Calculated properties

Zr2TiPd2Ni2As4 (Pm); PET-OMat-S+D3(BJ) (machine-learned potential) (remark: without LO-TO splitting); top optical phonon 298 cm-1
Nb3MnO6 (P6322); DFT-HSE06; calculated band gap 0.00 eV
ZrPt2In (Pm-3m); DFT-PBEsol; volume 18.1 Å³/atom
NaScAg2Cl6 (R3), at a pressure of 1.5 GPa; DFT-HSE06 (remark: doubtful); mean electron mass 2.45 m_e
Ta2Ni12Si7 (P-3); mBEEF (remark: doubtful: it includes the strain energy of another functional's geometry); energy of formation -0.48 eV/atom
LaSi3 (Pm-3m); GAM; density of states within about 0.4 eV of the Fermi level 0.476 states/eV per atom
alpha-B2O3 (P3121), -3% uniaxial strain along [0001]; GLLB-SC (remark: doubtful); hole mass (harmonic mean over directions) 4.176 m_e
6R-TaSe2 (R3m), at a pressure of 4.5 GPa; optB88-vdW; density of states within about 0.2 eV of the Fermi level 0.571 states/eV per atom
K2LiGaF6 (Fm-3m); DFT (LDA); calculated band gap 6.72 eV
HgTa2O6 (P42/mnm); DFT-r2SCAN; volume 12.8 Å³/atom
MnFe3Ni12 (P4/mmm), on the lattice of MnPd3Ni12; DFT-r2SCAN; net moment 1.38 μB/atom
BeMn3Te4 (P-4m2), uniaxial [110] strain of +2.25%, laterally clamped; DFT-r2SCAN; mean electron mass 2.52 m_e
CsCoCrO4 (Pmmn); PBE+U; lattice constant a 5.816 Å; lattice constant b 14.03 Å; lattice constant c 5.009 Å
Au2InBi (P4/mmm), -0.75% uniaxial deformation along [100]; PET-MAD-S 1.6 (machine-learned potential); energy relative to the unstrained cell 0.141 meV/atom; uniaxial stress, positive in tension -0.177 GPa
BaBi (P63/mmc); DFT-r2SCAN; volume 45.5 Å³/atom
La2Si2O7 (C2/m); LDA+U; calculated band gap 4.44 eV
C12H9NOS2 (P21/c), at a pressure of 2 GPa; HSE06+D3; calculated smallest direct gap 3.414 eV; hole mass (harmonic mean over directions) 1.493 m_e
Sc4SnSe3 (Cmmm); HISS; density of states within about 0.2 eV of the Fermi level 0.292 states/eV per atom; shear modulus (Hill average) 51.85 GPa; Young's modulus (Hill average) 128.6 GPa; Poisson's ratio (Hill average) 0.240; longitudinal speed of sound in a polycrystal 5.407 km/s; transverse speed of sound in a polycrystal 3.164 km/s
ScPd5In2 (I4/mmm); PET-OMat-S (machine-learned potential); volume 17.1 Å³/atom
C16H8S3 (P212121); HSE06+D3(BJ); mean electron mass 3.66 m_e
Ca3CrO6 (R3); DFT-HSE06; onset of strong absorption (10 per μm) 2.258 eV; reflectance at 589 nm 28.62 %; refractive index at 589 nm 3.297; extinction coefficient at 589 nm 0.105; refractive index at 193 nm 1.494; extinction coefficient at 193 nm 1.324
C6H12N2S4 (P-1), at a pressure of 2 GPa; r²SCAN+D3(BJ) (remark: doubtful); hole mass (harmonic mean over directions) 1.740 m_e
FeNi6Sb (P4/mmm); DFT (LDA) (remark: doubtful: it includes the strain energy of another functional's geometry); energy of formation -0.10 eV/atom
TaW3SSe7 (P3m1), -0.5% uniaxial strain along [11-20]; rev-vdW-DF2; density of states within about 0.4 eV of the Fermi level 0.223 states/eV per atom; energy relative to the unstrained cell 0.344 meV/atom; uniaxial stress, positive in tension -0.874 GPa